First-principles data

DD-PBE0 on HSE06 geometries gives $\mathrm{Os_{Zr}}$ in monoclinic O$_2$Zr (space group P2$_1$/c) (charge +3, spin 1/2, about C1 symmetry, nucleus: Zr with 7 O at 2.04 to 2.30 Å, 3.48 Å from the atom with the most spin) (remark: not checked against measurements) a quadrupolar coupling constant of ⁹¹Zr of -36.4 MHz.